DFT results

formula, case, theory, remark, C_Q(¹⁷O) [MHz]
InGaZnO4 quenched into the amorphous state at 3 K ps⁻¹, "O atom (bonded to 2 In and 2 Ga at 1.92 to 2.25 Å), undefected host, quenched structure no. 1", LAK on r2SCAN geometries, such values missed their lab check; a learned potential made the glass, -1.53